Q: What does HSE06 give for orthorhombic ordered Sr0.5Ca0.5HfO3 (Cmmm)?
A: The computed minimum direct energy gap is 5.379 eV.